Computed values

α-cristobalite SiO2(101) with 4.9 single silanols per nm², etch step (*O)3Si(CH3) + H2O(g) → (*O)3Si(OH) + CH4(g) (H2O replacing CH3), 1.63 nm² cell by transition-state theory on HSE06-D3(BJ)//r2SCAN+rVV10 (remark: r2SCAN+rVV10 missed its lab check on barriers) => log10 of the forward rate per vacant site (s⁻¹) from the gas at a reactant partial pressure of 1 Torr and 250 °C -14.5, log10 of the forward rate per vacant site (s⁻¹) from the gas at a reactant partial pressure of 1 Torr and 600 °C -7.9, log10 of the rate constant in s⁻¹ for reaction from the adsorbed state at 25 °C -26.9, log10 of the rate constant in s⁻¹ for reaction from the adsorbed state at 250 °C -10.1, log10 of the rate constant in s⁻¹ for reaction from the adsorbed state at 600 °C -1.2
hydrogen-terminated silicon (110) with one Si-H bond per top-layer atom, etch step (*Si)(*SiH)2SiH + HBr(g) → (*SiH)2SiHBr + *SiH (HBr breaking the Si-Si back bond), 1.25 nm² cell by transition-state theory on HSE06-D3(BJ)//r2SCAN+rVV10 (remark: r2SCAN+rVV10 missed its lab check on barriers) => log10 of the forward rate per vacant site (s⁻¹) from the gas at a reactant partial pressure of 1 Torr and 25 °C -29.6, log10 of the forward rate per vacant site (s⁻¹) from the gas at a reactant partial pressure of 1 Torr and 250 °C -15.6, log10 of the forward rate per vacant site (s⁻¹) from the gas at a reactant partial pressure of 1 Torr and 600 °C -8.0, log10 of the rate constant in s⁻¹ for reaction from the adsorbed state at 25 °C -23.3, log10 of the rate constant in s⁻¹ for reaction from the adsorbed state at 250 °C -8.2